According to HISS, ZnInPS (112̄0) [No. 160] (slab thickness = 8.0 Å) has a computed direct gap E_g,dir of 2.954 eV.

At the HSE03 level, InGaAl3P5 [R3m] shows a computed direct gap E_g,dir of 2.018 eV.

At the PBEsol level, the (100) surface of BaZnOS [Pca21] (12.5 Å film) shows a computed direct gap E_g,dir of 1.922 eV.

According to optPBE-vdW, BaSn₂O₃ [No. 74] has a computed direct gap E_g,dir of 1.157 eV.

At the PBEsol level, lutetium oxyselenide (112̄0) [No. 164] (slab thickness = 5.6 Å) shows a computed direct gap E_g,dir of 1.586 eV.

According to HISS+SOC, a nanosheet of HfSn₂S₂Se₄ [No. 12] (number of layers: 1) has a computed direct gap E_g,dir of 1.890 eV.

At the HSE12 level, tetragonal yttrium orthoniobate (001) (slab thickness = 10.9 Å) shows a computed direct gap E_g,dir of 6.017 eV. Experimentally, bulk YNbO4 (C2/c) has an optical gap of 4.4 eV (luminescence excitation spectrum).

At the rev-vdW-DF2 level, a nanosheet of AgHS [No. 39] (layer count 4) shows a computed direct gap E_g,dir of 1.837 eV.